formula, space group, theory, formation energy per atom [eV per atom]
triclinic VSnMg2O6, P1, r2SCAN+U, -2.53